Simulation summary

We ran optB88-vdW on PdTa2S3Se3 (Cm) and found that its density of states within about 0.2 eV of the Fermi level is 0.179 states/eV per atom.